Task: estimate the PBE result for Ti2V2Mn2FeCo in P4mm.
Answer: N(E) within ~0.4 eV of EF 0.660 states/eV per atom, spin polarization near the Fermi level 21.01 % and maximum site-projected spin moment 0.648 Bohr magnetons

Q: What does r2SCAN+D3(BJ) give for a free-standing 2D crystal of monoclinic gallium telluride (1 layer)?
A: The valence band maximum below the vacuum level is 5.21 eV.
In experiments on GaTe (C2/m), the ionisation energy is 4.95 eV.

Task: estimate the PBEsol result for the ordered CdS0.5Se0.5(11-20) surface in No. 156 (4.2 Å film).
Answer: nearest-neighbor distance averaged over all atoms 2.482 Å, slab thickness d between the centres of the outermost atoms 2.716 Å and separation of the closest pair of atoms 2.449 Å

Q: What does PBEsol give for the CoNiAs2(10-10) surface in No. 164 (9.4 Å film)?
A: The N(E) within ~0.2 eV of EF is 0.652 states/eV per atom.

Q: What does WC give for the NiCu(001) surface in No. 129 (21.1 Å film)?
A: The magnetic moment is 0.00 μB/atom.

Q: What does PBEsol give for the IrRhPd2(010) surface in No. 12 (5.4 Å film)?
A: The work function Φ is 5.08 eV.

Task: estimate the PBEsol+D3(BJ) result for Ga substituting for Si in Cs2SiSe4 in P-1 (1 in 4) (remark: doubtful: it includes the strain energy of another functional's geometry).
Answer: substitution energy 0.90 eV

Q: What does LDA give for GaIn2P2As in No. 156?
A: The lattice constant a is 4.073 Å and the unit-cell edge length c is 9.982 Å.